{"formula": "BaLiMg2", "sg": "P4/mmm", "xc": "DFT-r2SCAN", "enthalpy of formation [eV/atom]": 0.2}
{"formula": "Ta2Si3C5", "sg": "P3m1", "case": "-0.75% uniaxial strain along [0001]", "xc": "SevenNet-l3i5 (machine-learned potential)", "remark": "without LO-TO splitting", "highest optical phonon frequency at Γ [cm⁻¹]": 852}
{"formula": "SnTi₆Zn", "sg": "Pm3̄", "xc": "rVV10", "mean atomic volume [Å³/atom]": 17}
{"formula": "Ag3PS4", "sg": "P-43m", "xc": "PET-MAD-S 1.6 (machine-learned potential)", "lowest zone-center optical phonon frequency (negative if imaginary) [cm⁻¹]": 32.27}